- Ga$_4$Ir$_2$Sc (R-3m): DFT-r2SCAN atomic volume 16.0 Å³ per atom
- C$_4$H$_5$ClN$_2$O$_4$ (P2$_1$/c): DFT-HSE06 calculated smallest direct gap 4.74 eV, bandgap calculated with spin–orbit coupling (SOC) 4.69 eV
- Gd2Ru2Ir3B4 (Fmmm): DFT-r2SCAN magnitude of e²qQ/h at the Ru site 73.4 MHz, max. NQR freq. (Ru) 21.0 MHz, EFG tensor eigenvalue V$_{zz}$ for B 0.91 ×10²¹ V/m², asymmetry parameter η of the B EFG tensor 0.63, magnitude of e²qQ/h at the B site 0.895 MHz, max. NQR freq. (B) 0.476 MHz
- RaSrI4 (R-3m): r2SCAN+rVV10 electron effective mass m* 0.53 m_e
- C9H10Br3NO (P-1): r2SCAN+rVV10 shifted to the HSE06 gap index of refraction at 21° to the a-axis for a wavelength of 589 nm 1.70, n(589 nm) at 42° from c 1.82, 589 nm refractive index along an indicatrix axis inclined at 38° to b 1.90
- O$_2$Sc$_2$Te (P6$_3$/mmc): DFT-r2SCAN reflectance at 450 nm 30 %, reflectance at 550 nm 29 %, reflectance at 633 nm 29 %, reflectance at 650 nm 29 %
- Al$_5$MgPt$_2$ (Immm): DFT-r2SCAN atomic volume 17.1 Å³ per atom
- KSTl (P2$_1$/m): r2SCAN+rVV10 3p orbital population per K atom (occupied states) 6.0, occupied K 3p band center relative to the valence band maximum -13.89 eV, 6s orbital population per Tl atom (occupied states) 1.7, occupied Tl 6s band center relative to the valence band maximum -4.78 eV, 6p orbital population per Tl atom (occupied states) 1.2, 3p orbital population per S atom (occupied states) 4.9
- AgCuSe$_3$Zr (Cmcm): DFT-r2SCAN energy separation ΔE to the next valence band 0.17 eV
- CaZn$_{11}$ (I4$_1$/amd): DFT-r2SCAN ρλ figure of merit along the worst transport axis 26.8 ×10⁻¹⁶ Ω m²
- In$_5$Pd$_2$Y$_4$ (P2/m): DFT-r2SCAN 4d-projected local density of states at the Fermi level per eV per yttrium atom 0.81, 4d-projected local density of states at the Fermi level per eV per palladium atom 0.11, 5s-projected local density of states at the Fermi level per eV per indium atom 0.040, 5p-projected local density of states at the Fermi level per eV per indium atom 0.40
- C$_{11}$H$_{10}$Cl$_4$N$_2$Pd (P-1): DFT-HSE06 calculated smallest direct gap 3.65 eV, bandgap calculated with spin–orbit coupling (SOC) 3.52 eV
- pure-silica chabazite (O$_2$Si) (R-3m): DFT-r2SCAN bulk modulus (K) 63.5 GPa [observed: O2Si (amorphous, fused silica): bulk modulus = 36.9 GPa (Corning 7940)]
- ordered BeBr$_{0.5}$Cl$_{1.5}$ (Cm): r2SCAN + spin-orbit coupling r2SCAN+SOC band gap 6.60 eV
- Al$_5$Co$_6$Mn (Cmmm): DFT-r2SCAN 3d orbital population per Mn atom (occupied states) 5.7, barycentre of the filled part of the Mn 3d band referenced to the Fermi energy -2.43 eV, 3d orbital population per Co atom (occupied states) 8.0, barycentre of the filled part of the Co 3d band referenced to the Fermi energy -1.81 eV, 3p orbital population per Al atom (occupied states) 2.4, barycentre of the filled part of the Al 3p band referenced to the Fermi energy -4.11 eV
- CaGe$_3$S$_4$ (Cmcm): DFT-r2SCAN hole effective mass along the c axis 0.10 m_e, m*$_h$,b 0.24 m_e, effective mass of holes in the a direction 0.69 m_e
- AsI$_3$S$_{24}$ (R3m): r2SCAN+rVV10 EFG tensor eigenvalue V$_{zz}$ for As -12.0 ×10²¹ V/m², asymmetry parameter η of the As EFG tensor 0.00, magnitude of e²qQ/h at the As site 89.9 MHz, max. NQR freq. (As) 45.0 MHz, EFG tensor eigenvalue V$_{zz}$ for I 86.7 ×10²¹ V/m², asymmetry parameter η of the I EFG tensor 0.01
- AuInS$_2$ (I-42m): r2SCAN+rVV10 effective mass of holes in the a–b plane 3.9 m_e, hole effective mass along the c axis 0.41 m_e
- AgGa$_3$Mg$_2$ (Fmmm): DFT-r2SCAN spectral width of the hyperbolic regime 0.00 eV, average interband ε₂ between 800 and 2500 nm 31
- C$_{12}$H$_8$O$_{14}$Sr$_2$ (P-1): r2SCAN+rVV10 hole mass 2° off [011] 1.2 m_e, hole effective mass along a* 3.2 m_e, hole mass 3° off [01−1] 16 m_e
- CoH$_6$MgNa (F-43m): DFT-r2SCAN incompressibility 58 GPa
- B$_5$Y$_2$ (P2$_1$/c): DFT-r2SCAN average interband ε₂ between 800 and 2500 nm 27
- Ag2InGa (R-3m): DFT-r2SCAN interband ε$_2$ at 3 eV 6.5, interband ε$_2$ at 5 eV 3.4
- LaPtGa4 (Cmcm): DFT-r2SCAN first-neighbor distance r(Pt–Ga) 2.45 Å, nearest-neighbour spacing d(Ga–Ga) 2.65 Å, first-neighbor distance r(La–Ga) 2.94 Å